Simulation summary

The neutral point defect v_O in orthorhombic Y3CuO (space group Cmcm) (30-atom cell, from the pure elements) was studied in DFT (r2SCAN), where its formation enthalpy equals 6.53 eV.
A neutral N interstitial in Y3GeC (space group Cmcm) (30-atom cell, from the pure elements) was studied in DFT (r2SCAN), where its formation enthalpy equals -2.58 eV.
Within hybrid DFT (HSE06), the neutral point defect O_i in monoclinic LiLa2RuO6 (space group P2_1/c) (40-atom cell, from the pure elements) (remark: not the ground state; doubtful: it includes the strain energy of another functional's geometry) is found to have a formation enthalpy of 1.71 eV.
Within MACE-MPA-0 (machine-learned potential), a neutral H interstitial in Mn2Au9Ag (space group P4/mmm) (24-atom cell, from the pure elements) (remark: not the ground state) is found to have a formation enthalpy of 0.76 eV.
The neutral point defect Ga_As (site 3 of 6) in triclinic In6GaPAs6 (space group P1) (42-atom cell, from the pure elements) was studied in hybrid DFT (HSE06) (remark: doubtful: it includes the strain energy of another functional's geometry), where its formation enthalpy equals 2.41 eV.
The neutral point defect v_Pt in cubic LaPtCu4 (space group F-43m) (24-atom cell, from the pure elements) was studied in DFT-PBEsol, where its formation enthalpy equals 2.07 eV.
Within r²SCAN+SOC, the neutral point defect v_Hf (site 3 of 4) in monoclinic ordered Hf1.5Ti0.5CN (space group C2/m) (48-atom cell, from the pure elements) (remark: doubtful: it includes the strain energy of another functional's geometry) is found to have a formation enthalpy of 2.52 eV.
Within BEEF-vdW, a neutral H interstitial in SrGa6 (space group P4/mmm) (28-atom cell, Sr-rich) (remark: doubtful: it includes the strain energy of another functional's geometry) is found to have a formation enthalpy of 1.67 eV.
The neutral point defect Fe_Pd (next to 4 Hf and 8 Pd) in tetragonal HfFePd6 (space group P4/mmm) (32-atom cell, from the pure elements) was studied in MACE-MPA-0 (machine-learned potential), where its formation enthalpy equals 1.25 eV.
Within rMS-RPBEl, a neutral Ta interstitial in Cs2TaBr6 (space group Fm-3m) (36-atom cell, from the pure elements) (remark: doubtful: it includes the strain energy of another functional's geometry) is found to have a formation enthalpy of 3.36 eV.
Within hybrid DFT (HSE06), the neutral point defect Sr_i in rhombohedral SrIr2Zn (space group R-3m) (32-atom cell, from the pure elements) (remark: doubtful: it includes the strain energy of another functional's geometry) is found to have a formation enthalpy of 0.56 eV.
Within r²SCAN+SOC, a neutral F interstitial in SnTe (space group P-3m1) (36-atom cell, Te-rich) (remark: doubtful: it includes the strain energy of another functional's geometry) is found to have a formation enthalpy of -3.05 eV.
Within PBEsol+D3, a neutral Ca-on-Mg antisite in Ca3Mg2Cu2P4 (space group P-3m1) (33-atom cell, from the pure elements) (remark: doubtful: it includes the strain energy of another functional's geometry) is found to have a formation enthalpy of -0.09 eV.
The neutral point defect v_Ag (site 2 of 2) in tetragonal Pd12Ag3Cu (space group P4/mmm) (32-atom cell, from the pure elements) was studied in N12 (remark: doubtful: it includes the strain energy of another functional's geometry), where its formation enthalpy equals 1.82 eV.
The neutral point defect v_Au (next to 1 Au and 2 Ga) in orthorhombic Sr2Au3Ga (space group Pmm2) (24-atom cell, from the pure elements) was studied in rev-vdW-DF2 (remark: doubtful: it includes the strain energy of another functional's geometry), where its formation enthalpy equals 1.37 eV.
The neutral point defect v_Si in monoclinic Hg4SiSe6 (space group Cc) (44-atom cell, from the pure elements) was studied in hybrid DFT (HSE06), where its formation enthalpy equals 2.95 eV.